Simulation summary

Within rev-vdW-DF2, the reaction Cu(hfac)(cod)(g) + 3 [Al(CH3)2Cl]2(g) → CuAl2(s) + Al(hfac)(CH3)2(g) + 3 Al(CH3)Cl2(g) + cod(g) + 7/3 CH3CCH(g) + 35/6 H2(g) (cod: 1,5-cyclooctadiene, hfac: hexafluoroacetylacetonate) (remark: this method missed its lab check, putting depositions too far uphill) is found to have an electronic energy change of the reaction, ΔE of 8.56 eV, a Gibbs free energy change at 200 °C for gaseous reactants and products each at 1 bar of 1.57 eV, a Gibbs free energy change at 300 °C for gaseous reactants and products each at 1 bar of 0.37 eV and a Gibbs free energy change at 400 °C for gaseous reactants and products each at 1 bar of -0.83 eV.
Within RPBE//rev-vdW-DF2, the SiH3SiH2SiH2–H bond-breaking step Si3H8* → SiH3SiH2SiH2* + H* on Si-terminated TaSi2(10-12) with 3.9 N(CH3)2 nm⁻² preadsorbed (surface cell area 1.53 nm²) (remark: not checked against measurements; an adsorbed state may be short-lived; it may split as it lands; the surface itself rearranges; the layer rearranges into a higher form than its reference, and a lower one may exist) is found to have a reaction energy with each species adsorbed separately of 0.78 eV.
one added water molecule (whole or as two hydroxyls) in amorphous Ga-Zn oxide (Ga:Zn = 1:2) (at a site beside a void where it rests at charge 0 as two hydroxyls, with O bonded to Ga at 1.86 Å, Ga at 1.88 Å, and O bonded to Zn at 2.01 Å, Zn at 2.06 Å, Zn at 2.07 Å, Fermi level at the conduction band minimum, against water vapour) was studied in r2SCAN (remark: a learned potential made the glass; not checked against measurements, and a related check on crystals missed; without dispersion; one site in one model; includes a lasting rearrangement of the glass), where its formation energy at charge 0 equals -1.31 eV.
Within RPBE, a germanium dangling bond with two Si back-bonds and one Ge back-bond near the SiO2/Si0.75Ge0.25(001) interface, Si0.75Ge0.25 relaxed (0.9 Å into the Si0.75Ge0.25 from interface 1, total charge 0, reaction: Ge• + HF → Ge-F + H) (remark: one path at one site in one model; the released atom ends up bonded, not free; not checked against measurements) is found to have an activation energy of the forward reaction of 1.25 eV.
A freestanding 3.1 nm thick membrane with (110) surface orientation, made of ScAl (Pm-3m, No. 221) (13 atomic layers thick, [001] transport direction, T = 300 K) was studied in RPBE on rescaled r2SCAN geometries (remark: not checked against measurements), where its conductance per unit width in the ballistic limit (Fermi energy shifted by -0.2 eV) equals 15.6 G₀/nm, its conductance per unit width in the ballistic limit (Fermi energy shifted by -0.1 eV) equals 15.2 G₀/nm, its conductance per unit width in the ballistic limit (Fermi energy shifted by +0.1 eV) equals 15.7 G₀/nm and its conductance per unit width in the ballistic limit (Fermi energy shifted by +0.2 eV) equals 16.3 G₀/nm.
The band of the antisymmetric C-H stretch of CH2 bonded to C and N (the higher in wavenumber of 2 such; one mode per cell) at the reacting site before the step O-H* + (O)2Hf(NEtMe)2* → (O)3Hf(NEtMe)* + HNEtMe (earlier: Hf(NEtMe)4 binds at O-H and loses NEtMe as HNEtMe, then the grafted group loses NEtMe as HNEtMe to another O-H) on a-SiO2 surface at a coverage of 4.1 OH/nm² (cell area 1.5 nm²) was studied in PBEsol (remark: one small patch, and a learned potential made the glass), where its mean length of the bonds involved in the stretch equals 1.107 Å.
Within HSE06, interstitial Si near the interface of SiO2 on Si(001) (model 3) (within the a-SiO2 film, 0.2 Å away from interface no. 1, (2 O, 2 Si)-coordinated at net charge +2, (1 O, 2 Si)-coordinated at net charge 0) (remark: one site in one model; one charge is only metastable; the defect moves or rebonds away from this site; its depth differs with its charge; this method missed its lab check; includes rebonding) is found to have a ΔQ (+2/+1) of 18.7 amu^½ Å.
Within rev-vdW-DF2, AlH(CH3)2* → AlH(CH3)* + CH3* on CH2CHCH2-precovered (3.3 nm⁻²) Al/Co-terminated CoAl(110) (surface cell area 0.91 nm²) (remark: this method missed its lab check on clean surfaces' barriers; the saddle has no imaginary mode on a rigid slab; the barrier may be too low, as DFT didn't follow the whole path) is found to have a barrier height from the adsorbed reactant to the transition state of 1.11 eV, an activation energy of the reverse reaction from the separately adsorbed products of 1.84 eV and a transition-state energy relative to the gas-phase reactant of -1.28 eV.
Within harmonic transition-state theory on rev-vdW-DF2, the reaction AlH3(N(CH3)3)* → AlH3* + N(CH3)3* on Al/Ni-terminated NiAl(110) precovered with 2.4 dmap per nm² (1.64 nm² cell, dmap: 1-dimethylamino-2-propoxide) (remark: this method missed its lab check on clean surfaces' barriers; the layer has a lower arrangement that the search missed; the barrier may be far too high, as the path may not begin at the reactant's lowest pose; any barrier to entering the layer is left out; may be too fast, as any rise to the separated fragments isn't counted) is found to have a log10(reaction probability per collision from the gas) at 300 °C, site blocking by the layer ignored of -0.1.
AsH3 over fluorinated m-HfO2(001) (7.6 F_br per nm²) (coverage 0.95 × 10¹⁴ cm⁻², molecular state) was studied in r2SCAN+rVV10 (remark: one of several forms of this termination; the surface is metastable, as it has a lower form), where its net Bader charge of the adsorbate equals 0.12 e and its vacuum level shift upon adsorption equals -0.64 eV.
The reaction Nb-O + H2 → Nb-H + H-O of one molecule with one Nb-O bond in a-Nb2O5 (for one representative 1.89 Å Nb–O bond, attacked Nb coordinated by 7 O, leaving O by 2 Nb, Nb–O–Nb angle 139°) was studied in PBE0-D3(BJ) on r2SCAN+rVV10 geometries (remark: barely checked against measurements; a learned potential made the glass; other bonds change too; probably about 0.2 eV too low, to judge by coupled cluster on molecules; the search is unsure in glasses with a metal; reducing the cations instead may be far more favourable; the attacked bond doesn't fully break), where its barrier height ΔE‡ relative to the infinitely separated molecule and glass equals 1.61 eV and its reaction barrier measured from the molecule's most stable state beside the bond equals 1.61 eV.
Within optB86b-vdW on r2SCAN geometries, Au on N's site in TaN (P-62m) (remark: not checked against measurements; may not be converged with the cell's size) is found to have an Au impurity formation energy, referenced to bulk Au and N2 of 9.41 eV.
Within PW6B95-D3(BJ)//ωB97X-D3(BJ), the gas-phase conversion of Ti(CH3)Cl3 to Ti(SiCl3)(CH3)Cl2 via silylation by Si2Cl6 with release of SiCl4 (remark: not checked against measurements) is found to have a 298 K reaction enthalpy of 85.1 kJ/mol.
The removal of one surface atom as NH3(g) on HF-modified GaN(0001) (7.6 HF adsorbed per nm², top Ga initially 75% NH2-capped and 25% NH3-capped) (1.05 nm² surface cell) was studied in rev-vdW-DF2//r2SCAN+rVV10 (remark: not checked against measurements; an upper bound; the polar slab has an unscreened field), where its lowest-energy removal cost among the sites examined, any ligands taken off the surface equals 0.42 eV.
Within HSE06-D3(BJ)//r2SCAN+rVV10, the reaction O-H* + O-Si(OH)3* → (O)2Si(OH)2* + H2O (condensation; following O-H* + SiCl4 → O-SiCl3* + HCl and then O-SiCl3* + H2O → O-SiCl2(OH)* + HCl and then O-SiCl2(OH)* + H2O → O-SiCl(OH)2* + HCl and then O-SiCl(OH)2* + H2O → O-Si(OH)3* + HCl; the grafted Si is bonded to one O of the surface) on hydroxylated α-phase Al2O3(0001) at 15.3 bridging OH per nm² (1.37 nm² supercell) is found to have a calculated band gap of the thin slab before the reaction step (surface states included) of 6.11 eV, a highest occupied level of the slab relative to the vacuum level before the reaction of -7.37 eV, a lowest unoccupied eigenvalue of the slab prior to the step (E_vac = 0) of -1.26 eV, a calculated E_LUMO − E_HOMO of the thin slab after the step (surface states counted, any volatile product removed) of 5.59 eV, an E_HOMO − E_vac of the slab after the reaction step with any gaseous product removed of -6.37 eV and an energy of the slab's lowest unoccupied state relative to the vacuum level after reaction and removal of any gas-phase product of -0.78 eV.
Within RPBE on r2SCAN geometries, an yttrium atom occupying a ruthenium lattice site (Y_Ru) in Ru2Al3 (I4/mmm, No. 139) (remark: not checked against measurements) is found to have a dissolution energy of Y with elemental bulk Y and Ru as reference states of 2.56 eV.
An ordered monolayer of the alkene C12H7F17 (C-H* + R-CH=CH2 → C-CH2CH2R*, R = 1H,1H,2H,2H-perfluorodecyl) on fully H-terminated diamond (111), i.e. one H atop each top-layer C (surface density 2.61 molecules per nm², 1 in each cell) was studied in optB88-vdW on rev-vdW-DF2 geometries (remark: not checked against measurements), where its grafting energy per molecule from the vapour onto the ungrafted surface (favourable when negative) equals -1.27 eV.
Within r2SCAN with semicore states, an O atom (bonded to 2 Ga and 1 Zn at 1.80 to 1.97 Å) in amorphous ternary oxide containing gallium and zinc in a mole ratio of 5 to 1 (quenched, defect-free, sample ID 7) (remark: such values missed their lab check; a learned potential made the glass) is found to have a ¹⁷O NMR quadrupolar coupling parameter C_Q of 4.91 MHz.
Within harmonic transition-state theory on RPBE//rev-vdW-DF2, the transfer of one hydrogen atom from HCOOH* to the surface, leaving HCOO*, on Rh(211) initially covered with 1.7 Cp rings/nm² (surface cell area 1.78 nm²) (remark: the search may have missed a lower arrangement of the layer; any barrier to entering the layer is left out) is found to have a log10(reaction probability per collision from the gas) at 300 °C, site blocking by the layer ignored of -3.9.
zinc blende BeO doped with 4.17% Zn on the cation sites (stress-free, Be46Zn2O48 SQS supercell, one configuration) was studied in r2SCAN+rVV10 (remark: not checked against measurements), where its cell length a equals 3.824 Å.
Within r2SCAN+rVV10, HNMe2 adsorbed on bare IrO2(110) (coverage 0.83 per nm², intact) (remark: this method missed its lab check; the thin slab distorts) is found to have an adsorption energy (negative if bound) of -3.15 eV.
Within r2SCAN, an O atom (neighbours Ga at 1.88 Å (which has 4 O), Ga at 1.91 Å (3 O), Zn at 2.01 Å (4 O); 5.33 Å from the defect) at an O vacancy holding one H (charge 0; as H on metal; the missing O was bonded to 2 Ga and 1 Zn; nearest metals Ga at 1.5 Å, Zn at 2.0 Å, In at 3.0 Å, Zn at 3.2 Å and Zn at 3.3 Å) in amorphous In-Ga-Zn oxide (In:Ga:Zn = 1:1:2) (remark: not checked against measurements; a learned potential made the glass; this form is never the stable one in HSE06) is found to have an isotropic component of the ¹⁷O hyperfine tensor of -102 MHz, a principal value of A(¹⁷O) with the smallest magnitude of -92.0 MHz, a ¹⁷O HFC tensor principal value of intermediate magnitude of -92.0 MHz and a principal ¹⁷O hyperfine coupling constant of largest magnitude of -121 MHz.
Within RPBE ΔSCF on r2SCAN+rVV10 geometries, a Si atom (in a molecule with no bond to the surface; bonded to N and 3 C) of intact adsorbed trimethyl(pyrrolidino)silane on ruthenium (0001) bearing a complete H adlayer in the fcc positions (adsorption density 0.99 nm⁻²) (remark: its lab check passed, but had no case like this; the hole is probably overscreened in this small cell) is found to have an EB(Si 2p3/2) (EF = 0, calibrated to one experimental line) of 100.15 eV.
Within r2SCAN, a vacancy–phosphorus defect pair (V_Si–P_Si) in zircon-type HfSiO4 (in the q = -3 charge state) (remark: such values missed their lab check; the frozen core may make Si's shifts 10 to 20% too large) is found to have an initial-state Si 2p BE shift vs. pristine bulk (one atom, 1.1 Å from defect center) of -0.49 eV.